compound	functional	remark	formation energy (against CH4(g) and H2(g)) [eV]
CCHCHC(C)CHC on the (111) surface of rhodium	r2SCAN+rVV10//rev-vdW-DF2	the same calculation in rev-vdW-DF2 missed its lab check; the slab's lower magnetic state isn't used	8.13